Simulation summary

## Hf2PbC MAX phase, biaxially strained by +1.5% in the (0001) plane
WC results
density of states within about 0.2 eV of the Fermi energy: 0.391 states/eV per atom

## Zr3Ti3Al2Si (P-62m), in the Zr3Ti3Sn2Si lattice
DFT-HSE06 results
density of states within about 0.2 eV of the Fermi energy: 0.640 states/eV per atom

## SnGe5Si2 (Cmm2), +3% biaxial strain in the (001) plane
DFT-r2SCAN results
density of states within about 0.2 eV of the Fermi energy: 0.018 states/eV per atom
strain energy: 16.73 meV/atom
average in-plane stress (σxx + σyy)/2 (tensile > 0): 3.634 GPa

## Al4N2PSb (Pm)
DFT-HSE06 results
density of states within about 0.2 eV of the Fermi energy: 0.094 states/eV per atom

## Sc2AsTe (R-3m)
DFT-r2SCAN results
density of states within about 0.2 eV of the Fermi energy: 0.462 states/eV per atom
Fermi-surface average of vF: 4.711 10⁵ m/s

## NbTa2C2 (R-3m), in the NbV2C2 lattice
r²SCAN+SOC results
density of states within about 0.2 eV of the Fermi energy: 0.257 states/eV per atom

## Sc2C (P63/mmc)
DFT-r2SCAN results
density of states within about 0.2 eV of the Fermi energy: 0.636 states/eV per atom
Drude plasma energy ħω_p averaged over directions: 1.908 eV
basal-plane Drude plasma energy ħω_p: 2.223 eV
bare c-axis plasma frequency ωp,c: 1.018 eV
direction-averaged ρλ: 27.05 10⁻¹⁶ Ω m²
in-plane ρλ product: 20.06 10⁻¹⁶ Ω m²

## Ti6AgGa (P-6m2)
DFT-PBEsol results
remark: doubtful: the average over energy may be far from the value at the Fermi level itself, and can even change the other way
density of states within about 0.2 eV of the Fermi energy: 1.456 states/eV per atom

## BaMgSi (P4/nmm)
AM05 results
density of states within about 0.2 eV of the Fermi energy: 0.113 states/eV per atom

## B2 RuSi, -3.6% strain along the [111] axis, no transverse cell relaxation
DFT-PBEsol results
density of states within about 0.2 eV of the Fermi energy: 0.093 states/eV per atom
strain energy: 22.26 meV/atom
uniaxial stress (+ tensile, − compressive): -17.28 GPa

## ScTiRe4 (F-43m)
r²SCAN+rVV10 results
density of states within about 0.2 eV of the Fermi energy: 0.908 states/eV per atom

## Y2Lu2O (P4/mmm)
DFT (LDA) results
density of states within about 0.2 eV of the Fermi energy: 1.038 states/eV per atom

## ordered Mg0.6Zn0.2Cd0.2 (Imm2), pressurized to 2 GPa
DFT-PBEsol results
density of states within about 0.2 eV of the Fermi energy: 0.296 states/eV per atom

## Nb4N5 (I4/m)
TASK results
density of states within about 0.2 eV of the Fermi energy: 0.189 states/eV per atom

## Ta3RuN4 (P-6m2)
LDA (VWN) results
density of states within about 0.2 eV of the Fermi energy: 0.456 states/eV per atom

## rock-salt InN (Fm-3m), +3% uniaxial strain along [110]
DFT-PBEsol results
density of states within about 0.2 eV of the Fermi energy: 0.043 states/eV per atom
strain energy: 8.863 meV/atom
uniaxial stress (+ tensile, − compressive): 7.362 GPa